Simulation summary

| formula | space group | system | method | remark | result |
|---|---|---|---|---|---|
| amorphous In-Zn oxide (In:Zn = 2:1) | - | O atom (bonded to 2 In and 2 Zn; 2.70 Å from the defect) at two interstitial H from a split H2 (charge 0; as one H on metal and a hydroxyl; the metals nearest to either H are Zn at 1.6 Å, Zn at 2.4 Å, In at 2.5 Å, Zn at 2.6 Å and In at 2.7 Å) | r2SCAN | not checked against measurements; a learned potential made the glass; with the core hole its sign may differ | initial-state O 1s core-level binding energy shift relative to the O average in the defect-free film 0.39 eV; initial-state ΔBE(O 1s) vs. the same atom without the defect -0.34 eV |
| stibnite antimony trisulfide | - | Siᵢ | r2SCAN+rVV10 with HSE06 band edges | a further charge may be stable; a lower state may be missing | highest stable charge state 4 e; lowest stable charge state q 0.00 e |
| interface-adjacent O vacancy for o-Hf₀.₅Zr₀.₅O₂(100) on a-Al₂O₃ | - | 2.1 Å into the orthorhombic Hf0.5Zr0.5O2 from interface 1, at a site bonded to 2 Hf + 1 Zr | TASK | one site in one model; the same calculation in HSE06 missed its lab check | (+2/+1) charge transition level above the VBM of orthorhombic Hf₀.₅Zr₀.₅O₂ 3.84 eV; (+1/0) charge transition level above the VBM of orthorhombic Hf₀.₅Zr₀.₅O₂ 4.17 eV; (0/-2) charge transition level above the VBM of orthorhombic Hf₀.₅Zr₀.₅O₂ 4.93 eV |
| otherwise adsorbate-free β2(2×4) GaAs(001) | - | reaction PH2* + H* → PH* + H2(g) (elimination from an adsorbed fragment; the group's H leaves with the other site's H) at a threefold atom at the trench's edge and the dimer atom that it bears (Ga-PH2 and As-H), 2.55 nm² cell | HSE06-D3(BJ)//r2SCAN+rVV10 | not checked against measurements; the path's product lies well above the lowest | ΔE_rxn (separated products) 1.67 eV; reaction energy with products still adsorbed 1.57 eV; energy cost of desorbing the gaseous product from the surface 0.10 eV |
| Ti₅Si₃ (pentatitanium trisilicide) | P6₃/mcm | Ca diffusing by the vacancy mechanism, on Ti's site, paired with a vacancy of Ti | optB86b-vdW on r2SCAN geometries | not checked against measurements | impurity–vacancy binding energy (positive if attractive) 0.11 eV |
| A-lanthanum oxide | - | C_O, net spin 1 μB at charge +1 and 2 μB at charge 0, in a metastable form at charge +1 | DD-r2SCAN | one charge is never the lowest (negative U); a lower electronic state was found; the host also self-traps holes; such barriers missed their lab check, and real ones can be far lower | classical thermal barrier for hole capture from the 1D configuration-coordinate model, starting charge state 0 0.84 eV; Eb (Marcus), hole capture, q = 0 0.72 eV |
| pristine (1̄11) facet of m-HfO₂ | - | one impact of a neutral 50 eV Ar atom, incident at 30° from the normal, on a line that passes 0.55 Å from Hf 1.2 Å below the top and 1.68 Å from O 0.6 Å below the top, slab at 0 K, at the moment of the greatest force on the projectile | r2SCAN | not checked against measurements; one trajectory, not a mean | potential energy referenced to the undisturbed surface and a distant projectile 37.02 eV |
| wurtzite ZnO | P63mc | Sn on Zn's site next to interstitial H, net spin 1 μB at charge +2 and 0 μB at charge +1 | HISS | one charge is never the lowest (negative U); the pair isn't bound at some charges | ΔQ (+2/+1) 2.74 amu^½ Å; maximum atomic displacement between charge states +2 and +1 0.32 Å |
| bulk Si (Fd-3m) containing Be_Si defects at a site fraction of 1.56% (7.7×10²⁰ cm⁻³) | - | periodic array of neutral dopants, at the undoped r2SCAN lattice, no spin-orbit coupling | LAK on r2SCAN geometries | the same calculation in HSE06 missed its lab check | calculated ΔEg on doping (host-like band edges) -0.124 eV |
| breaking of the Zr-O bond by HCl(aq) in zirconium silicate modeled as the cluster ZrF₃-OSi(OH)₃ | - | 3 further explicit waters, etchant at 1 mol/L, its parts already together, a path on which the metal first binds the new group | ωB97M-V/SMD//B3LYP-D4 | this method missed its lab check; includes the metal's uptake of water; the metal may hold too few waters; forms with a further bridge, which can be much lower, were left out | ΔE_elec of the reactant complex vs. separated reactants -131.9 kJ/mol; electronic energy of the first saddle point (Zr–Cl bond formation) measured from the separated reactants -101.7 kJ/mol; Eel(INT1, bond intact, new non-water group on the metal) − Eel(separated reactants) -127.8 kJ/mol; electronic energy of TS2 (H transfer) relative to the separated reactants -118.0 kJ/mol; electronic energy of the second intermediate (bond intact, new non-water ligand on the metal) relative to separated reactants -125.7 kJ/mol; TS3 electronic energy (Zr-O bond breaks, vs. free reactants) -125.2 kJ/mol |
| CuZn | Pm-3m | in shear on (110) along [1-11], other stresses relaxed | RPBE | so low a stress is rough, and there may be a later peak | shear stress based on instantaneous area at a shear strain γ of 1.4% 0.13 GPa; shear stress based on instantaneous area at a shear strain γ of 2.4% 0.27 GPa; shear stress based on instantaneous area at a shear strain γ of 3% 0.34 GPa; shear stress based on instantaneous area at a shear strain γ of 3.5% 0.40 GPa; shear stress based on instantaneous area at a shear strain γ of 4.4% 0.41 GPa; shear stress based on instantaneous area at a shear strain γ of 4.8% 0.39 GPa |
| decomposition of surface-bound CH₂CO to surface-bound CH₂C and oxygen adatom on Ir(100) | - | - | r2SCAN+rVV10//rev-vdW-DF2 | the same calculation in rev-vdW-DF2 missed its lab check | Ea from the adsorbed reactant 0.89 eV; transition-state energy referenced to the vapor-phase reactant -1.86 eV |
| bixbyite scandium oxide | - | F_O–V_O complex, charge -3, atom: O with 4 Sc at 2.04 to 2.41 Å, 5.5 Å from the defect | HSE06 ΔSCF on r2SCAN geometries | such values missed their lab check | O 1s core-electron binding energy shift (ΔCEBE) relative to the pristine lattice -1.01 eV |
| monoclinic gallium oxide | - | Be_Ga–Mg_Ga complex, charge -1, spin 1/2, on the Ga site with 4 O at a mean 1.84 Å and the Ga site with 6 O at a mean 2.00 Å, about C1 symmetry, nucleus: O with 1 Be at 1.73 Å, 1 Ga at 1.91 Å and 1 Mg at 2.17 Å, with the most spin | r2SCAN on HSE06 geometries | - | e²qQ/h for ¹⁷O -10.6 MHz; integrated spin magnetization in the atom's Voronoi volume 0.735 electrons |
| amorphous In-Ga oxide (In:Ga = 2:1) | - | O atom (of those within 4 Å) whose 1s level changes most at an O vacancy (charge 0) | r2SCAN with half a core hole | such values missed their lab check; a learned potential made the glass; some sites may ionize in a larger cell; some sites aren't minima in HSE06; some sites include a lasting rearrangement of the glass | O K-edge absorption onset averaged over the 8 sites bonded to 3 In and 1 Ga (0.25 Mb threshold, 1 eV broadening, calibrated to the measured ZnO peak) 531.30 eV; O K-edge onset for O bonded to 4 In (σ = 0.25 Mb, 1 eV broadening, calibrated to expt. ZnO peak, avg. of 3 sites) 531.01 eV; O K-edge absorption onset averaged over the 5 sites bonded to 1 In and 2 Ga (0.25 Mb threshold, 1 eV broadening, calibrated to the measured ZnO peak) 532.02 eV; E_centroid (O K-edge XAS, 528–548 eV, 1 eV broadening, calibrated to expt. ZnO peak, avg. of 29 sites) 538.56 eV; normalized first moment of the O K-edge XAS over 528–548 eV (1 eV broadening, energy axis aligned to the experimental ZnO peak, lowest of 29 sites) 537.61 eV; centre of gravity of the oxygen K-edge X-ray absorption from 528 to 548 eV, with 1 eV broadening and the energy scale set by the measured ZnO peak, largest of 29 site values 539.12 eV |
| monolayer boron phosphide on a polar monolayer of α-In2Se3-type Ga2Se3 | - | 2×2 on √3×√3 cells, rotated by 30°, the polar layer strained to fit, the polar layer's dipole towards boron phosphide, which lies on its fourfold side | r2SCAN+rVV10 | not checked against measurements | layer-layer binding energy 13.90 meV/Å^2; vertical distance between the nearest atomic planes of adjacent layers 3.730 Å; vacuum-to-vacuum electrostatic potential step (top minus bottom) 1.390 V; electron transfer from the polar layer to boron phosphide -3.41 ×10¹² cm⁻² |
| 3C-SiC (F-43m) with Be on 3.12% of the Si sites (1.5×10²¹ cm⁻³) | - | periodic array of neutral dopants, at the undoped r2SCAN lattice, site symmetry 3m, no spin-orbit coupling | LAK on r2SCAN geometries | not checked against measurements; another form is close in energy, and other methods may prefer it | calculated ⟨E⟩ − Ev of the minority-spin impurity band in the bandgap 0.77 eV; calculated minimum energy E_min of the impurity-derived minority-spin gap states (vs. VBM) 0.52 eV; calculated energy above Ev of the top of the minority-spin impurity band in the band gap 0.95 eV; occupied fraction of the minority-spin impurity band in the gap 0.0 %; weight of the minority-spin in-gap impurity states on the Be site 7 %; percentage of the dopant-induced minority-spin band in the gap residing on the atoms next to beryllium 49 % |
| the reactant complex of the gas-phase protolysis RhCl3 + H2O2 → Rh(OOH)Cl2 + HCl | - | singlet | ωB97X-D3(BJ) | - | Σq_Hirshfeld (atoms of reactant 1) -0.10 e |
| Ti(CH₃)Cl₃ adsorbate on the Si termination of TiSi₂(111) (C54 structure) with an existing chlorine adlayer of 10.3 atoms nm⁻² | - | 1.36 nm² cell | rev-vdW-DF2 | the surface itself rearranges; the layer rearranges into a lower form than its reference; it may split as it lands; the layer has a lower arrangement that the search missed; may include a further rebuilding of the surface | q_ads (Bader) 0.01 e; ΔΦ (after minus before adsorption) -0.15 eV; upper end of the adsorbate's harmonic vibrational spectrum 3024 cm^-1 |
| amorphous indium gallium zinc oxide with an atomic ratio of In:Ga:Zn = 1:2:1 | - | O atom (bonded to 1 In and 2 Ga at 1.83 to 2.08 Å), defect-free, quenched sample 6 | LAK on r2SCAN geometries | such values missed their lab check; a learned potential made the glass | ¹⁷O NMR quadrupolar coupling parameter C_Q 4.48 MHz |
| interstitial C near the interface of Al2O3 on 4H-SiC(0001) | - | 4.4 Å into the amorphous Al2O3 from interface 2, the C face, (000-1), of 4H-SiC against Al2O3, bonded to 1 Al + 2 O at charge +2, bonded to 3 Al + 1 O at charge -2 | TASK | one site in one model; includes a wider rearrangement of the stack; not converged with the cell's size; the same calculation in HSE06 missed its lab check | defect effective U parameter centered on charge state +1 -1.36 eV; defect effective U parameter centered on charge state 0 0.98 eV |
| HfZrO₄ (HZO) | Pc | La_Zr–Ti_Hf complex, an ordered alloy, in its lowest form at each charge | DD-r2SCAN | the pair may not be bound; not checked against measurements | (2−/3−) triple acceptor level above the valence band 5.67 eV; pressure derivative of the (-2/-3) level position above the valence-band maximum 27 meV/GPa; ∂(E_CBM − ε(-2/-3))/∂P -14 meV/GPa |
| gaseous ZrCl3(O2CH) | - | name: trichloro(formato)zirconium | binary-encounter-Bethe (BEB) theory on G0W0 levels//ωB97X-D3(BJ) | not checked against measurements | Maxwellian electron-impact ionization rate coefficient at Te = 2 eV 2.6e-16 m³/s; Maxwellian electron-impact ionization rate coefficient at Te = 3 eV 2.8e-15 m³/s; Maxwellian electron-impact ionization rate coefficient at Te = 5 eV 2.1e-14 m³/s; Maxwellian electron-impact ionization rate coefficient at Te = 10 eV 1.2e-13 m³/s |
| [Pd(CH₂N₅)(OH)(H₂O)₂](aq) | - | square planar, singlet, ligand bound by 1 ring N; ligand, in any protonation state: 5-aminotetrazolate | ωB97M-V/SMD//B3LYP-D4 with 12 explicit outer waters | - | total IAO charge on the outer water molecules -0.12 e |